DFT results

| Crystal | Symmetry | Case | Theory | Remark | Result |
|---|---|---|---|---|---|
| added Cu atom in a-Si3N4 | - | charge state -1, EF at midgap, averaged over the lowest-energy site of each cell | HSE06 on r2SCAN geometries | not checked against measurements; a learned potential made the glass; the guest binds to a flaw of the glass in some cells | dissolution energy with respect to a free Cu atom -1.47 eV |
| Zn_i in a-SiCN:H ([H] = 21 at.%) | - | charge state 0, averaged over the lowest-energy site in each cell | DD-PBE0 on r2SCAN geometries | not checked against measurements; the glass is a bond-switching model; the guest binds to a flaw of the glass in some cells | dissolution energy with respect to a free Zn atom -1.16 eV |
| orthorhombic TiSi | Pnma | F interstitial defect (F_{i}), F absorbed from F2 gas into its preferred site, coordinated to 4 Ti and 4 Si | r2SCAN+rVV10 on rescaled r2SCAN geometries | not checked against measurements | solution energy E_sol excluding zero-point energy -0.65 eV; E_sol incl. r2SCAN ZPE -0.61 eV |
| an extra Fe atom in amorphous SiO2 | - | charge -1, Fermi level at mid-gap, mean over cells' lowest sites | r²SCAN | not checked against measurements; a learned potential made the glass | solution energy with bulk iron as the reference state 5.23 eV; dissolution energy with respect to a free Fe atom 0.60 eV |
| CH2-bridged OSG (SiCOH) with CH2 at 25% of the bridging sites (modeled as Si32C16O48H32) | - | one NH3 molecule, lowest-energy interstitial site of one cell, centre 2.53 Å from the nearest pristine host atom, shortest contact with the host H···O 2.44 Å | rev-vdW-DF2 on r2SCAN+rVV10 geometries | not checked against measurements; the glass is a bond-switching model | E_sol (vs. free gas, < 0 if bound) -0.50 eV |
| tetragonal Mo2N | I4_1/amd | Ta at the Mo position (Ta_{Mo}) | PBEsol on r2SCAN geometries | not checked against measurements; the host's order may not be its lowest; the perfect host can distort, which makes this less sure | dissolution energy of Ta with elemental bulk Ta and Mo as reference states -1.05 eV |
| low-density SiO2 glass | - | one NH3 molecule, lowest-energy interstitial site of one cell, centre 2.39 Å from the nearest pristine host atom, shortest contact with the host N···Si 1.98 Å | PBE0-D3(BJ) on r2SCAN+rVV10 geometries | not checked against measurements; the glass is a bond-switching model | E_sol (vs. free gas, < 0 if bound) -0.82 eV |
| amorphous SiOCN with 11% H and one added Li atom | - | charge state 0, averaged over the lowest-energy site in each cell | r²SCAN | not checked against measurements; the glass is a bond-switching model; charge or spin leaves the guest in some cells | solution energy with bulk lithium as the reference state -0.07 eV; dissolution energy with respect to a free Li atom -1.65 eV |